harmonic transition-state theory on optB88-vdW//rev-vdW-DF2 run on loss of one H atom from adsorbed CH₂OH to the surface, forming CHOH* and H*, on Al-terminated Ni₂Al₃(101̄1) (remark: the same calculation in rev-vdW-DF2 missed its lab check on barriers) finished: log10 of the forward rate constant in s⁻¹ (200 °C) = -2.3, log10 of the forward rate constant in s⁻¹ (300 °C) = 0.5, log10 of the forward rate constant in s⁻¹ (400 °C) = 2.5, log10 of the backward rate constant in s⁻¹ (300 °C, per site at unit coverages) = 2.6